Simulation summary

- amorphous In-Ga-Zn oxide (In:Ga:Zn = 1:1:2), O atom (bonded to 2 Ga and 1 Zn; 3.45 Å from the defect) at interstitial H (charge -1; as a hydroxyl; nearest metals Ga at 2.3 Å, Zn at 2.4 Å, In at 3.0 Å, Ga at 3.1 Å and In at 3.1 Å): HSE06 on r2SCAN geometries (remark: such values missed their lab check; a learned potential made the glass; it may ionize in a larger cell; metals trap two of the electrons, and in HSE06 such forms are almost never as stable as charge +1) quadrupole coupling C_Q of ¹⁷O 5.67 MHz
- amorphous InGaZnO_x (In/Ga/Zn molar ratio 3/2/1), Zn atom (bonded to 4 O; 2.94 Å from the defect) at an O vacancy (charge +2; the missing O was bonded to 2 In, 1 Ga and 1 Zn; nearest metals In at 2.4 Å, In at 2.5 Å, Ga at 2.6 Å, Zn at 2.9 Å and Zn at 3.0 Å): HSE06 on r2SCAN geometries (remark: such values missed their lab check; a learned potential made the glass) quadrupole coupling C_Q of ⁶⁷Zn 27.9 MHz